DFT results

AlAs2In6P5 [Cm] was studied in SevenNet-0 (machine-learned potential), where its Debye temperature ΘD from the average sound velocity equals 273.9 K.
Within PBEsol, HLaS [P-6m2] is found to have a Debye temperature ΘD from the average sound velocity of 403.1 K.
Cs3FH2 [I4/mmm] was studied in PET-MAD-S 1.6 (machine-learned potential), where its Debye temperature ΘD from the average sound velocity equals 157.0 K.
Within PBEsol, Rb2SrZn2S4 [C2/m] is found to have a Debye temperature ΘD from the average sound velocity of 238.1 K.
IrKS2 [P6_3/mmc] was studied in r2SCAN, where its Debye temperature ΘD from the average sound velocity equals 320.6 K.
Within PBEsol, HfV3SiC2 [Cmcm] is found to have a Debye temperature ΘD from the average sound velocity of 540.8 K.
Ag7Cu [Fmmm] was studied in PBEsol, where its Debye temperature ΘD from the average sound velocity equals 233.6 K.
FO2Pd [C222_1] (on the lattice of NiO2F) was studied in PBEsol, where its Debye temperature ΘD from the average sound velocity equals 403.1 K.
CaRb2S4Zn2 [C2/m] was studied in PBEsol, where its Debye temperature ΘD from the average sound velocity equals 269.6 K.
Cs2H2Te [C2/c] was studied in HSE06, where its Debye temperature ΘD from the average sound velocity equals 77.27 K.
barium carbide [C2/c] was studied in r2SCAN, where its Debye temperature ΘD from the average sound velocity equals 180.2 K.
K2UF6 [P-62m] was studied in r2SCAN, where its Debye temperature ΘD from the average sound velocity equals 286.4 K.
Within PBEsol, AsB4PSb2 [Amm2] (at 1 GPa) is found to have a Debye temperature ΘD from the average sound velocity of 589.8 K.
ordered Cd0.5Zn0.5Se0.5Te0.5 [Pmm2] was studied in PBEsol+D3(BJ)+U, where its Debye temperature ΘD from the average sound velocity equals 199.0 K.
ZnCu2Ag [P4/mmm] was studied in PBEsol, where its Debye temperature ΘD from the average sound velocity equals 302.1 K.
Within PET-OMat-S (machine-learned potential), hexagonal niobium disilicide is found to have a Debye temperature ΘD from the average sound velocity of 629.3 K. In the lab, it shows a Debye temperature of 608 K (calorimetric, low-temperature specific heat).
Within r2SCAN, Co2CrSn [Fm-3m] is found to have a Debye temperature ΘD from the average sound velocity of 444.0 K.
CuIn4O7 [C2/m] was studied in PBEsol, where its Debye temperature ΘD from the average sound velocity equals 320.0 K.
Sc2Ni3 [Cmce] was studied in HSE06, where its Debye temperature ΘD from the average sound velocity equals 319.6 K.
Within PBEsol, GeHf3Si5 [C2] (on the lattice of Ti3Si5Ge) is found to have a Debye temperature ΘD from the average sound velocity of 515.9 K.
SrRu2Ga5 [Immm] was studied in PBEsol, where its Debye temperature ΘD from the average sound velocity equals 265.7 K.
BAl6P2As5 [Imm2] was studied in PET-OMAD-S (machine-learned potential), where its Debye temperature ΘD from the average sound velocity equals 415.9 K.
Within PBEsol, ScSe3Y [P2_1/m] (on the lattice of ScBiSe3) is found to have a Debye temperature ΘD from the average sound velocity of 215.8 K.
Br2Cl2Rb2Zn [I4/mmm] was studied in optPBE-vdW, where its Debye temperature ΘD from the average sound velocity equals 152.2 K.